First-principles data

GaF3(01-12) at its fivefold site, top Ga atom (originally bonded to 5 F) carrying 1 OH (the surface has 1 F fewer), 2.01 nm² cell by r2SCAN+rVV10 => Bader charge of the Ga atom 2.18 e, total Bader charge of the ligands -0.61 e, outward displacement of the Ga atom 0.02 Å, length of the Ga atom's shortest bond to the surface 1.84 Å, number of the Ga atom's remaining bonds to the surface 4
Cl-covered GaN(0001) having three Cl atoms for each four uppermost Ga, top Ga atom (originally bonded to 3 N and 2 Cl) carrying 2 CH3 (the surface has 2 Cl fewer), 1.05 nm² cell by r2SCAN+rVV10 (remark: a state may be metastable; the polar slab has an unscreened field) => Bader charge of the Ga atom 1.37 e, total Bader charge of the ligands -0.67 e, outward displacement of the Ga atom 3.22 Å, length of the Ga atom's shortest bond to the surface 2.44 Å, number of the Ga atom's remaining bonds to the surface 2